Calculated properties

According to r²SCAN, the Ta-Cl pair (Ta on Cu's site and Cl on Cu's site) in Cu in Fm-3m (108-site supercell, 4.01 Å apart, on lattice sites 3.57 Å apart, sharing no host neighbours) has a shortest Cl-Cu interatomic distance of 2.39 Å and an off-center displacement of Cl of 0.40 Å.